formula; symmetry; system; functional; remark; result
(001)-oriented orthorhombic CaHfO3 surface; -; -; DFT-r2SCAN; -; E_surf 1.42 J/m²
(11-3)-oriented Er2Zr3Sn4 surface; P2_1/c; -; DFT-r2SCAN; -; WF 3.77 eV
Pd4ZnIn3; P4/mmm; -; RPBE; +0.08 eV on another face; RPBE adsorption energy of H -0.17 eV
Ti3PtC; R-3c; (10-14) surface; DFT-r2SCAN; -; E_surf 2.44 J/m²
Fe64InSi63; Pm-3m; -; DFT-r2SCAN; -; magnetic moment 0.00 μB/atom
(11-1)-oriented ordered Cs2Hg0.875Zn0.125IBr3 surface; Cm; -; DFT-r2SCAN; -; E_surf 0.11 J/m²
SrCu3Ru4O12; Im-3; (411) surface; DFT-r2SCAN; -; E_surf 1.53 J/m²
NaAu2Zn3; P6/mmm; -; DFT-r2SCAN; -; "volumetric mass density 9.22 g cm⁻³; energy relative to competing phases 44 meV/atom; cohesive energy (E_coh) 2.31 eV per atom; density of states at the Fermi energy 0.29 per eV per atom"
Nd4O4S3; Amm2; -; r²SCAN+rVV10; 4f moments left out; magnetic moment 0.00 μB/atom
Lu8Y7MnO24; C2/m; -; r²SCAN0; -; ΔH_f -3.67 eV per atom
BiCuTe2; Pnma; -; DFT-r2SCAN; -; incompressibility 36 GPa
AgHg8Cd23Te32; P-42m; -; r²SCAN+rVV10; -; incompressibility 43 GPa
Sc4PtTe; Pnma; neutral V_Pt defect, platinum-rich environment; DFT-r2SCAN; -; E_form 4.09 eV
(011)-oriented FeGaO4 surface; P2_1/c; -; DFT-r2SCAN; -; E_surf 1.00 J/m²
Sc3Mn4Ge4; Immm; -; DFT-r2SCAN; -; "maximum atomic magnetic moment μ_max 3.47 μB; magnetization 0.00 T; magnitude of the spin polarisation P at the Fermi energy 0.00 %; energy by which FM order is favored over the best competing order -117 meV per magnetic atom"
(211)-oriented TiRh4 surface; I4/m; -; DFT-r2SCAN; -; WF 4.07 eV